| Compound | Case | Theory | Remark | Result |
|---|---|---|---|---|
| baddeleyite (ZrO$_2$) | S$_{O}$ defect, charge +3, spin 1/2, on the O site with 3 Zr at a mean 2.09 Å, about C1 symmetry, nucleus: S with 1 O at 1.64 Å and 4 Zr at 2.52 to 3.09 Å, part of the defect and with the most spin | DD-PBE0 on HSE06 geometries | this charge is never the stable one; the isotropic part lacks core polarization | isotropic ³³S hyperfine constant 92.9 MHz; b(³³S) [A∥ = a + 2b] 59.2 MHz |
| Al at the Ru(0001)/O-terminated α-quartz SiO$_2$(0001) coincidence interface | 0.82 nm² of interface per solute atom, surface cell ratio 13:4, relative rotation 13.9°, residual SiO$_2$ strain -0.9% / -0.9% | r2SCAN meta-GGA | not checked against measurements; an idealized interface, with no sites tried inside the SiO2; may depend strongly on the coverage | segregation energy at the most stable site, relative to a substitutional site in bulk Ru (negative = favorable segregation) -3.00 eV |